Calculated properties

Within r2SCAN, Ga7P2As3Sb2 (space group R3m, no. 160) (fixed In7P2As3Sb2 cell) is found to have a lowest ω_opt(Γ) (< 0 if imaginary) of 31.27 cm^-1.
ordered Sr0.5Ca0.5I2 (space group P2/m, no. 10) (-2% biaxial strain parallel to (100)) was studied in rVV10, where its lowest ω_opt(Γ) (< 0 if imaginary) equals 40.12 cm^-1.
Mg2ScSn (space group P4/mmm, no. 123) ((001)-plane biaxial strain: +2.4%, cell clamped out of plane) was studied in WC, where its lowest ω_opt(Γ) (< 0 if imaginary) equals 139.2 cm^-1.
Al4NPAs2 (space group Pm) was studied in PBEsol, where its lowest ω_opt(Γ) (< 0 if imaginary) equals 76.38 cm^-1.
V2CPb (space group P63/mmc, no. 194) (fixed V2CSn cell) was studied in HSE06, where its lowest ω_opt(Γ) (< 0 if imaginary) equals 56.55 cm^-1.
Within HSE06, Co2CdGe2 (space group P-3m1, no. 164) is found to have a lowest ω_opt(Γ) (< 0 if imaginary) of 107.1 cm^-1.
TiPS (space group Immm, no. 71) was studied in r2SCAN, where its lowest ω_opt(Γ) (< 0 if imaginary) equals 165.5 cm^-1.
Within HSE06+D3, copper cyanide (space group P6mm, no. 183) (fixed AuCN cell) is found to have a lowest ω_opt(Γ) (< 0 if imaginary) of 224.8 cm^-1.
Within HSE06, SrCuAgGeS3Se (space group P1, no. 1) (remark: doubtful: this method may have relaxed the cell to another structure than the given one) is found to have a lowest ω_opt(Γ) (< 0 if imaginary) of 28.94 cm^-1.
YCr2Ga2C (space group P4/mmm, no. 123) was studied in PET-OMat-S (machine-learned potential), where its lowest ω_opt(Γ) (< 0 if imaginary) equals 125.3 cm^-1.
Within r2SCAN, BaCdLa2O5 (space group Immm, no. 71) (fixed BaMgLa2O5 cell) is found to have a lowest ω_opt(Γ) (< 0 if imaginary) of -210.1 cm^-1, a mean high-frequency relative permittivity of 4.448 and a n_avg (long-wavelength limit, mean over directions) of 2.109.
zircon-type scandium orthovanadate (space group I41/amd, no. 141) was studied in r2SCAN, where its lowest ω_opt(Γ) (< 0 if imaginary) equals 104.1 cm^-1, its mean high-frequency relative permittivity equals 4.665, its n_avg (long-wavelength limit, mean over directions) equals 2.160 and its optical birefringence (extraordinary minus ordinary) equals 0.188.
Within r2SCAN+D3(BJ), 2H-niobium(IV) selenide (space group P63/mmc, no. 194) (+4.5% biaxial strain parallel to (0001)) is found to have a lowest ω_opt(Γ) (< 0 if imaginary) of 18.02 cm^-1.
Bi2Te2SeS (space group P-1, no. 2) (fixed Sb2Te2SeS cell) was studied in PBEsol, where its lowest ω_opt(Γ) (< 0 if imaginary) equals 29.27 cm^-1.
Ta4W (space group R-3m, no. 166) ([11-20] axis strained uniaxially by -4.5%) was studied in EAM (force field), where its lowest ω_opt(Γ) (< 0 if imaginary) equals 109.3 cm^-1.
Within r2SCAN, thorium(IV) oxide (space group Fm-3m, no. 225) is found to have a lowest ω_opt(Γ) (< 0 if imaginary) of 272.8 cm^-1, a mean κ_lat (T = 300 K) of 15.69 W/mK and a mean phonon thermal conductivity κph at 300 K, excluding phonon-isotope scattering of 15.70 W/mK. Experimentally, it has a thermal conductivity of 13 W/(m K) (300 K).
Within r2SCAN, Ge2N2O (space group Cmc21, no. 36) ([010] axis strained uniaxially by +3%) is found to have a lowest ω_opt(Γ) (< 0 if imaginary) of 143.5 cm^-1, a mean high-frequency relative permittivity of 3.832 and a n_avg (long-wavelength limit, mean over directions) of 1.957. As measured, Ge2N2O (phase not stated) has a refractive index of 1.8 (film, GeO2 layer nitrided by long ammonia anneal).
Zn3CdAl2P2N8 (space group P1, no. 1) was studied in r2SCAN, where its lowest ω_opt(Γ) (< 0 if imaginary) equals 110.5 cm^-1.
AgIn3As2S2 (space group P-4m2, no. 115) (pressurized to 4.5 GPa) was studied in HSE06, where its lowest ω_opt(Γ) (< 0 if imaginary) equals 31.81 cm^-1.
Li2BiSbO4 (space group P2/m, no. 10) was studied in PBEsol, where its lowest ω_opt(Γ) (< 0 if imaginary) equals -273.7 cm^-1.
AlInGa2S4Se2 (space group P1, no. 1) ([010] axis strained uniaxially by +1.6%) was studied in r2SCAN, where its lowest ω_opt(Γ) (< 0 if imaginary) equals 46.31 cm^-1.
Na3Ba2CaP2Sb (space group Amm2, no. 38) was studied in r2SCAN, where its lowest ω_opt(Γ) (< 0 if imaginary) equals 61.49 cm^-1, its mean high-frequency relative permittivity equals 7.699 and its n_avg (long-wavelength limit, mean over directions) equals 2.775.
In3GaAs4 (space group P-4m2) (+0.75% biaxial strain in the (110) plane) was studied in PBEsol, where its lowest ω_opt(Γ) (< 0 if imaginary) equals 45.28 cm^-1.
Within LDA, Cu2Si (space group Fm-3m, no. 225) is found to have a lowest ω_opt(Γ) (< 0 if imaginary) of 172.0 cm^-1.